We ran HSE06 ΔSCF on r2SCAN geometries on a Ga atom (neighbours O at 1.83, 1.83 and 1.85 Å; H at 1.60 Å; nearest metal Ga at 2.69 Å; 1.6 Å from the defect) at interstitial H (charge -1; as H on metal; nearest metals Ga at 1.6 Å, Ga at 2.0 Å, Ga at 3.1 Å, Ga at 3.6 Å and Ga at 3.6 Å) in amorphous Ga2O3 (remark: not checked against measurements; a learned potential made the glass; usually not the lowest form at this charge; without the cell's charged background, about 0.2 eV higher per unit of positive charge) and found that its Ga 2p chemical shift in binding energy, referenced to the average of all Ga sites in the defect-free film is -0.49 eV.